First-principles data

monoclinic CoGe [C2/m], (100) surface, 17.1 Å film / DFT-LDA / DOS within ~0.2 eV of E<sub>F</sub> 0.675 states/eV per atom
AlB2-type hafnium diboride [P6/mmm], (11-20) surface plane, 10.9 Å film / r2SCAN meta-GGA / specific surface energy 3.79 J m-2
hcp lithium [P6<sub>3</sub>/mmc], (0001) surface plane, 5.1 Å film / GGA-PBE / computed band gap 0.00 eV; vs experimental value: bulk Li (phase not stated): band gap = 0 eV (a metal, no gap)
KNaH2, (110) film, about 10 Å thick ({100} on the underlying cubic axes), with Tl for the outermost K / DFT-LDA / thickness between the outermost atoms 7.707 Å / d<sub>NN</sub> between a substituted site and the rest of the film 2.259 Å
InTe [R3m], sheet, 1 layer / PBEsol+D3(BJ) / EA 3.95 eV
HfTiCN [P4/mmm], neutral C-on-N antisite (CN), under +0.5% of biaxial strain in the (001) plane (on the ordered crystal's own axes), 32-atom cell, from the pure elements / PET-OMAD-S (machine-learned potential) / formation energy E<sub>f</sub> 1.98 eV
Pt2GeSi [Pmn21] / rSCAN (remark: doubtful: it includes the strain energy of another functional's geometry) / ΔE<sub>f</sub> -0.55 eV per atom
AlInPSb [P-4m2] / GGA-PBEsol / computed HOMO-LUMO gap 0.135 eV